## clean (-111) surface of monoclinic HfO2, one impact of a neutral 50 eV Ar atom, incident at 30° from the normal, on a line that passes 0.55 Å from Hf 1.2 Å below the top and 1.68 Å from O 0.6 Å below the top, slab at 0 K
r²SCAN results
remark: not checked against measurements; one trajectory, not a mean
post-impact energy of the relaxed slab and all species leaving it, kinetic energy excluded, with respect to the original slab and the isolated projectile: 3.87 eV

## bare a-InGaZnO4, one impact of a neutral 35 eV Ar atom, incident along the normal, on a line that passes 0.86 Å from O 2.0 Å below the top and 1.02 Å from Zn 2.0 Å below the top, slab at 0 K
RPBE on r²SCAN geometries results
remark: not checked against measurements; one trajectory, not a mean; a learned potential made the glass
post-impact energy of the relaxed slab and all species leaving it, kinetic energy excluded, with respect to the original slab and the isolated projectile: 2.43 eV

## reconstructed bare β-Si3N4(0001), one impact of a neutral 25 eV O atom, incident along the normal, on a line that passes 1.78 Å from N 0.8 Å below the top and 0.46 Å from Si 1.9 Å below the top, slab at 0 K
RPBE on r²SCAN geometries results
remark: not checked against measurements; one trajectory, not a mean
net reaction energy of the O impact, relaxed slab with O and all ejecta at rest, against the untouched slab and free projectile: -4.05 eV

## chlorine-terminated silicon (100) in the 2×1 reconstruction (one Cl at each end of every dimer), one impact of a neutral 25 eV Ar atom, incident along the normal, aimed at a point 0.1 Å from the highest Si atom, on a line that passes 0.75 Å from Cl 1.9 Å above the top and 0.10 Å from Si at the top, slab at 0 K
r²SCAN results
remark: not checked against measurements; a longer run might end differently; one trajectory, not a mean; too near zero to tell its sign
post-impact energy of the relaxed slab and all species leaving it, kinetic energy excluded, with respect to the original slab and the isolated projectile: 0.02 eV

## Cl-covered Si0.5Ge0.5(100)(2×1) (two Cl per dimer, one on each atom), one impact of a neutral 25 eV Kr atom, incident along the normal, aimed at a point 0.1 Å from the highest Si atom, on a line that passes 0.64 Å from Cl 1.9 Å above the top and 0.10 Å from Si at the top, slab at 0 K
RPBE on r²SCAN geometries results
remark: not checked against measurements; one trajectory, not a mean
post-impact energy of the relaxed slab and all species leaving it, kinetic energy excluded, with respect to the original slab and the isolated projectile: 5.01 eV

## α-quartz SiO2(0001), bare and closed by Si–O–Si bridges, one impact of a neutral 50 eV Ar atom, incident along the normal, on a line that passes 1.66 Å from O at the top and 1.59 Å from O 0.2 Å below the top, slab at 0 K
r²SCAN results
remark: not checked against measurements; a longer run might end differently; one trajectory, not a mean
net reaction energy of the Ar impact, relaxed slab with Ar and all ejecta at rest, against the untouched slab and free projectile: 2.16 eV